| Compound | Space group | System | Method | Result |
|---|---|---|---|---|
| HfZrO4 | P21 | Li on Hf's site, an ordered alloy | r2SCAN | distance from the Li atom to its nearest neighbour, O (charge 0) 1.90 Å; displacement of the Li atom from the lattice site (charge 0) 0.43 Å |
| α-NbO₂ | - | Li at an interstitial site (Liᵢ) | HSE06 | distance from the Li atom to its nearest neighbour, O (charge +1) 1.82 Å; distance from the Li atom to its nearest neighbour, O (charge 0) 1.82 Å |
| tetragonal GeO₂ | - | Li replacing Ge (Li_Ge) | DD-RSH-CAM | distance from the Li atom to its nearest neighbour, O (charge -2) 1.92 Å; displacement of the Li atom from the lattice site (charge -2) 0.09 Å; distance from the Li atom to its nearest neighbour, O (charge -3) 1.99 Å; displacement of the Li atom from the lattice site (charge -3) 0.01 Å |
| ceria (CeO₂) | Fm3̄m | Li replacing Ce (Li_Ce) | HSE06 | distance from the Li atom to its nearest neighbour, O (charge -3) 2.43 Å; displacement of the Li atom from the lattice site (charge -3) 0.05 Å |
| α-Ga₂O₃ | R3̄c | Li replacing Ga (Li_Ga) | r2SCAN | distance from the Li atom to its nearest neighbour, O (charge -2) 1.96 Å; displacement of the Li atom from the lattice site (charge -2) 0.07 Å |